## baddeleyite-type hafnium(IV) oxide, (N(i) + F(O)) complex, O site (3 × Hf, 2.04–2.14 Å), q = 0
r2SCAN meta-GGA results
remark: such values missed their lab check, which had only other elements
Hf 4f XPS binding energy shift from the pristine host (initial-state approximation, one atom 1.6 Å away from the defect center): -0.04 eV
Hf 4f EB(defective) − EB(pristine), initial state only, single atom, 3rd highest value of 3 kinds of site at 2.7 Å from the defect centre: -0.43 eV
initial-state ΔEB(Hf 4f) w.r.t. perfect crystal (one atom at r = 2.7 Å from defect center, 2nd highest value of 3 site types at this r): -0.16 eV
Hf 4f binding energy shift from the defect-free crystal in the initial-state approximation, for one atom 2.7 Å from the defect centre (highest value of 3 site types at this distance): 0.47 eV
Hf 4f XPS binding energy shift from the pristine host (initial-state approximation, one atom 3.6 Å away from the defect center): 0.21 eV